Calculated properties

* Ge–Ge bond cleavage in GeH(GeH3)(OH)-GeH3 (Ge cluster model) by H2O, assisted by NH3, in aqueous solution, explicit solvation by 3 further H2O, 1 mol dm⁻³ etchant, by an associative mechanism: r²SCAN-D4/SMD//B3LYP-D4 (remark: this method missed its lab check; in ωB97M-V/SMD it lies below a neighboring minimum, so is no barrier from that side) Gibbs free energy of the first transition state (Ge-O bond formation and H transfer) relative to the separated reactants at 25 °C 42.7 kJ/mol
* aqueous cleavage of the Ga-N bond of Ga(OH)2(H2O)-NHGa(OH)2(H2O) (a cluster model of GaN) by NH2OH (by its O), 3 extra explicit H2O, [etchant] = 1 M, incoming ligand coordinates to the metal first: LC-ωPBE-D3(BJ)/SMD//B3LYP-D4 (remark: this method missed its lab check; includes the metal's uptake of water; the metal may hold too few waters; forms with a further bridge, which can be much lower, were left out) Gibbs free energy of the first transition state (Ga-O bond formation) relative to the separated reactants at 25 °C 23.4 kJ/mol
* the aqueous cleavage of the Si-H bond of Si(SiH3)F2-H (a cluster model of silicon) by NH2O⁻, 3 further explicit waters, etchant at 1 mol/L, associative path: ωB97M-V/C-PCM//B3LYP-D4 (remark: this method missed its lab check; in ωB97M-V/SMD it lies below a neighboring minimum, so is no barrier from that side) Gibbs free energy of the first transition state (Si-O bond formation and H transfer) relative to the separated reactants at 25 °C 18.2 kJ/mol
* neutral hydrolysis in water of the Si–C linkage in Si(OH)3–CH2F (cluster model of a low-k film as made or after plasma exposure), associative route in pure H₂O, 3 explicit waters in addition to the reactants: ωB97M-V/SMD//B3LYP-D4 (remark: this method missed its lab check; in ωB97M-V/SMD it lies below a neighboring minimum, so is no barrier from that side) first transition-state Gibbs energy referenced to infinitely separated reactants (silicon–oxygen bond formation and 2 hydrogen transfers, 25 °C) 82.7 kJ/mol
* wet-etch scission of the Si-N bond in the silicon-rich nitride cluster Si(SiH3)2(NH2)-NHSiH3 by H3PO4, explicit solvation by 3 further H2O, 1 mol dm⁻³ etchant, by an associative mechanism: r²SCAN-D4/SMD//B3LYP-D4 (remark: this method missed its lab check; no saddle was found, so a constrained structure stands in for it) Gibbs free energy of the first transition state (Si-O bond formation) relative to the separated reactants at 25 °C 15.4 kJ/mol, free energy of the third transition state (Si-N bond breaking) with respect to the isolated reactants at 25 °C -14.6 kJ/mol
* aq. H2O2 oxidation of In(OH)2(H2O)-AsH2 (In-As bond, InAs cluster model), oxidation via a stepwise pathway, no additional explicit solvent water, etchant at 1 M: ωB97M-V/SMD//B3LYP-D4 (remark: this method missed its lab check; probably too high, as this functional overestimates saddles with a long O-O bond; includes the metal's uptake of water; the metal may hold too few waters) Gibbs energy of the first transition state relative to the separated reactants (As-O forms, O-O breaks and H transfer, 25 °C) 127.8 kJ/mol
* F⁻-induced Si–N bond scission in SiF3-N(SiH3)2 (a cluster representing silicon nitride) in water, explicit solvation by 2 further H2O, 1 mol dm⁻³ etchant, by an associative mechanism: ωB97M-V/C-PCM//B3LYP-D4 (remark: this method missed its lab check; no saddle was found, so a constrained structure stands in for it) Gibbs free energy of the first transition state (Si-F bond formation) relative to the separated reactants at 25 °C 36.8 kJ/mol
* H3PO4-mediated Si–N bond breaking with H3O⁺ participation in the SiF3-NHSiH3 cluster model of SiN_x in aqueous media, associative route in 1 M pre-associated etchant with 3 extra explicit solvent waters: r²SCAN-D4/SMD//B3LYP-D4 (remark: this method missed its lab check; in ωB97M-V/SMD it lies below a neighboring minimum, so is no barrier from that side) Gibbs free energy of the first transition state (Si-O bond formation) relative to the separated reactants at 25 °C 36.0 kJ/mol